compound; symmetry; system; method; remark; result
amorphous In-Ga-Zn oxide (In:Ga:Zn = 1:2:1); -; In atom (bonded to 5 O at 2.06 to 2.19 Å), defect-free, quenched sample 8; HSE06 on r²SCAN geometries; "such values missed their lab check, which had only other elements; a learned potential made the glass"; QCC C_Q for In-115 84 MHz
non-crystalline In-Ga oxide of metal composition In:Ga = 1:2; -; "12 O atoms (those within 4 Å of the defect) at an O vacancy (charge 0; the missing O was bonded to 1 In and 2 Ga; nearest metals In at 1.6 Å, Ga at 1.7 Å, Ga at 2.4 Å, Ga at 3.2 Å and Ga at 3.7 Å)"; r2SCAN; "not checked against measurements; a learned potential made the glass"; average initial-state O 1s core-level binding energy shift relative to the same atoms in the defect-free structure -0.02 eV
4H-SiC; P6_3mc, hexagonal; H_i-Va_C, at the k site of C, total magnetic moment 0 μ_B for q = +1 and 1 μ_B for q = 0; HSE06; such energies were too low in their lab check; "Eem for electron capture at q = +1 (vertical, if radiative) 0.75 eV; vertical defect-to-conduction-band transition energy, initial charge 0 1.62 eV; vertical emission energy for radiative hole capture at charge state 0 1.52 eV; vertical photoionization energy for hole emission from charge state +1 2.39 eV"
N on O's site near the interface of amorphous HfO2 on amorphous InGaZn4O7; -; 2.9 Å into the amorphous InGaZn4O7 from interface 2, at a site bonded to 1 Ga + 3 Zn, Fermi level at the VBM of amorphous InGaZn4O7, against N2 molecules and O2 molecules; r2SCAN; "one site in one model; not checked against measurements"; "E_f (q = 0) 4.66 eV; E_f (q = -1) 5.66 eV"
ZrO2(-111) (monoclinic, clean surface); -; "surface Zr atom (bonded to 6 O, and to Cl of the adsorbate; 1.3 Å below the adsorbate-free surface's top heavy atom; one of 4 alike) beside reacted PCl3 (split into Cl2P (on O and Zr) and Cl (on Zr)), coverage = 0.75/nm2"; r²SCAN on r²SCAN+rVV10 geometries; other products may be lower; "ground-state QTAIM charge of Zr 2.63 e; final-state partial charge on Zr from Bader analysis, including the charge of the core hole 2.65 e; initial-state Zr 3d5/2 CLS range over like atoms (max − min) 0.39 eV"
reaction SiF3N(CH3)2* → N(CH3)2* + SiF3* on Si/Ti-terminated C54-TiSi2(131) (axes a < b < c); -; -; rev-vdW-DF2; DFT didn't follow the whole path; "N-Si bond length in the transition state (breaking bond) 1.85 Å; ν‡ (magnitude of the imaginary frequency, fixed slab) 61 1/cm; net Bader charge of the adsorbate at the transition state -0.38 e; ZPE correction to the forward barrier -0.04 eV"
a free-standing (0001) film of 7 cation layers cut from wurtzite (P63mc) GaN; -; 2×2 cell, with 3 × (OH⁻ added on the positive face and H⁺ added on the negative face), doped with 1 Sc for Ga per 35 Å² cell, dopants in the outermost cation layer at the polarization's positive face; r²SCAN+rVV10; not checked against measurements; solution energy (taking up rock-salt ScN and giving off wurtzite GaN) -0.798 eV per Sc
non-crystalline In-Zn oxide of metal composition In:Zn = 2:1; -; "O atom (bonded to 3 In; 1.83 Å from the defect) at an O vacancy holding two H (charge +2; as one H on metal and a hydroxyl; the missing O was bonded to 4 In; nearest metals In at 1.9 Å, In at 2.0 Å, In at 2.4 Å, In at 2.6 Å and In at 3.3 Å)"; r2SCAN; "such values missed their lab check; a learned potential made the glass; includes a lasting rearrangement of the glass"; "NQCC C_Q for ¹⁷O 3.83 MHz; EFG asymmetry parameter η 0.66"
H3PO4-aided breaking of the Si-Si bond by H2O under aqueous conditions in silicon modeled as the cluster SiHF2-SiH3; -; 3 additional explicit water molecules, 1 M etchant, associative pathway, not the lowest path found; ωB97M-V/SMD//B3LYP-D4; this method missed its lab check; Gibbs energy of activation at 25 °C taken as the largest increase from the reactants or any preceding minimum 104.6 kJ mol⁻¹
Si0.5Ge0.5(100), with OH on each dimer's Si and H on its Ge, on alternate sides of the row; -; "band of the bend of GeH bonded to Ge and two Si (the higher in wavenumber of 2 such; one mode per cell) at the reacting site after the step O-H* + MoO2Cl2 → O-MoO2Cl* + HCl, 1.2 nm² supercell"; r²SCAN+rVV10; "one random arrangement of the alloy; the product may have lower forms"; "vibrational frequency in the harmonic approximation 592 1/cm; harmonic freq. (deuterated, H → D) 422 1/cm"
initially clean Ge(100)-p(2×2) (asymmetric dimers) with 1.6 HF/nm² added; -; recoil ejection of F from the surface, T = 0 K, cell area A = 1.28 nm², E_recoil = 5.227 eV, outward and ⊥ surface, outermost F bound to 1 surface Ge, single trajectory; r²SCAN molecular dynamics; -; "outward z-displacement of F at time 7.75 fs 0.53 Å; outward z-displacement of F at time 16.65 fs 1.04 Å; outward z-displacement of F at time 27.15 fs 1.52 Å; outward z-displacement of F at time 40.65 fs 2.03 Å; outward z-displacement of F at time 55.65 fs 2.52 Å"
protolytic elimination of HCl from WH2(O)Cl2 + H2 to form WH3(O)Cl in the gas phase; -; -; ωB97X-D3(BJ); -; "r(W–Cl) of the reacting bond in the first reactant 2.27 Å; W-Cl Mayer BO (reacting bond, reactant 1) 1.09; Hirshfeld partial charge on the W atom of the first reactant 0.60 e; r_H–H (reacting bond, reactant 2) 0.76 Å; MBO(H–H) for the reacting bond in the second reactant 1.00"
(101) surface of α-cristobalite SiO2 with a single-silanol density of 4.9 nm⁻²; -; "etch step (*O)2TiF2 + HF(g) + H2O(g) → (*O)TiF3 + *OH + H2O(g) (HF breaking the Ti-O back bond, with H2O as the proton's relay; once the site has reacted with 1 HF; Ti in place of the reacting Si atom; the site also has a dative bond to *OH), 1.63 nm² supercell"; HSE06-D3(BJ)//r²SCAN+rVV10; the path runs on past a lower adduct; "computed E_LUMO − E_HOMO of the reacted thin slab (surface states counted, any gas product removed) 5.19 eV; E_HOMO − E_vac of the slab (after the step, any gaseous product desorbed) -8.96 eV; lowest unoccupied energy level of the slab relative to vacuum after the reaction step and removal of any gaseous product -3.77 eV"
non-crystalline In-Zn oxide of metal composition In:Zn = 1:1; -; "Zn atom (bonded to 4 O; 3.48 Å from the defect) at interstitial H (charge -1; as a hydroxyl; nearest metals In at 2.6 Å, Zn at 2.6 Å, In at 2.6 Å, In at 2.9 Å and Zn at 2.9 Å)"; LAK on r²SCAN geometries; "such values missed their lab check; a learned potential made the glass; metals trap two of the electrons, and in HSE06 such forms are almost never as stable as charge +1; includes a lasting rearrangement of the glass"; ⁶⁷Zn NQCC (C_Q) 21.1 MHz
the reaction Ni(iPr-amd)2(g) + 3 AlH3(N(CH3)3)(g) → NiAl3(s) + 2 CH3CH(CH3)NC(CH3)NC(CH3)CH3(g) + 3 N(CH3)3(g) + 11/2 H2(g); -; iPr-amd: N,N'-diisopropylacetamidinate; ωB97M-V with measured sublimation enthalpies and rev-vdW-DF2's formation energy of the solid; this method missed its lab check; 298 K reaction enthalpy -0.54 eV
Si-I; -; Zn_Si-Te_Si, charge +1, spin 1/2, about Cs symmetry, nucleus: Si with 4 Si at 2.35 to 2.36 Å, 3.78 Å from the atom with the most spin, mean of 2 alike; DD-PBE0 on HSE06 geometries; "probably depends on the cell's size; the isotropic part lacks core polarization"; "Fermi-contact hyperfine coupling a for silicon-29 -2.56 MHz; ²⁹Si anisotropic HFCC A_aniso (A∥ = A_iso + 2A_aniso) -2.13 MHz"